HSE06 on r2SCAN geometries run on low-density amorphous InGaZnO4 (5.24 g/cm³), Zn atom (bonded to 4 O; 2.82 Å from the defect) at interstitial H (charge -1; as a hydroxyl; nearest metals In at 2.4 Å, In at 2.5 Å, Zn at 2.6 Å, Zn at 2.8 Å and Ga at 3.1 Å) (remark: such values missed their lab check; a learned potential made the glass; metals trap two of the electrons, and in HSE06 such forms are almost never as stable as charge +1; includes a lasting rearrangement of the glass) finished: ⁶⁷Zn quadrupolar coupling constant C_Q = 19.5 MHz
LAK on r2SCAN geometries run on amorphous In-Zn-O with In:Zn = 1:3, Zn atom (with a share of the trapped electrons; neighbours O at 2.00, 2.03 and 2.10 Å; nearest metal Zn at 2.52 Å; 2.41 Å from the defect) at interstitial H (charge -1; as a hydroxyl; nearest metals Zn at 2.2 Å, Zn at 2.4 Å, Zn at 2.4 Å, Zn at 2.4 Å and Zn at 2.4 Å) (remark: such values missed their lab check; a learned potential made the glass; it may ionize in a larger cell; metals trap two of the electrons, and in HSE06 such forms are almost never as stable as charge +1) finished: ⁶⁷Zn quadrupolar coupling constant C_Q = -15.2 MHz, ηQ = 0.83
r2SCAN run on amorphous In-Ga-Zn oxide (In:Ga:Zn = 1:1:2), Zn atom (bonded to 3 O; to 4 O without the defect; 1.65 Å from the defect) at an O vacancy (charge 0; the missing O was bonded to 2 In and 2 Zn; nearest metals Zn at 1.7 Å, In at 1.8 Å, In at 2.5 Å, Zn at 2.6 Å and Zn at 3.5 Å) (remark: such values missed their lab check; a learned potential made the glass) finished: ⁶⁷Zn quadrupolar coupling constant C_Q = -16.2 MHz, ηQ = 0.26
LAK on r2SCAN geometries run on amorphous Ga-Zn-O with Ga:Zn = 1:5, Zn atom (bonded to 4 O; 4.00 Å from the defect) (the higher in coupling of 2 such) at an O vacancy holding one H (charge -1; as H on metal; the missing O was bonded to 1 Ga and 3 Zn; nearest metals Zn at 1.4 Å, Zn at 1.9 Å, Zn at 2.0 Å, Ga at 2.3 Å and Zn at 3.3 Å) (remark: such values missed their lab check; a learned potential made the glass; it may ionize in a larger cell; metals trap two of the electrons, and in HSE06 such forms are almost never as stable as charge +1) finished: ⁶⁷Zn quadrupolar coupling constant C_Q = 27.6 MHz